Simulation summary

NbRu4Al3 (Pmmm) was studied in r2SCAN meta-GGA, where its bulk modulus B equals 229 GPa. Within r2SCAN meta-GGA, tetragonal RhFeV2 (P4/mmm, no. 123) is found to have a bulk modulus B of 165 GPa. Within r2SCAN meta-GGA, TaNiRhCu (I-4m2) is found to have a bulk modulus B of 238 GPa. Within r2SCAN meta-GGA, Mg3IrGa3 (C2/m) is found to have a bulk modulus B of 65 GPa. orthorhombic IrMnP (Pnma, no. 62) was studied in r2SCAN meta-GGA, where its bulk modulus B equals 167 GPa. trigonal C8H2I3NO4Pb (P31, no. 144) was studied in r2SCAN+rVV10, where its bulk modulus B equals 25 GPa. Within r2SCAN meta-GGA, monoclinic GaZn3Sr3 (C2/m, no. 12) is found to have a bulk modulus B of 31 GPa. Within r2SCAN meta-GGA, tetragonal AlPt6Ge (P4/mmm, no. 123) is found to have a bulk modulus B of 238 GPa. Within r2SCAN+U, Zn2CoWO6 (R3) is found to have a bulk modulus B of 164 GPa. tetragonal CrBa3O5 (I4/mcm, no. 140) was studied in r2SCAN+U, where its bulk modulus B equals 78 GPa. Within r2SCAN meta-GGA, trigonal Ti4Mg2CN (P-3m1, no. 164) is found to have a bulk modulus B of 109 GPa. monoclinic ZnMg2Ca8 (C2/m, no. 12) was studied in r2SCAN meta-GGA, where its bulk modulus B equals 22 GPa.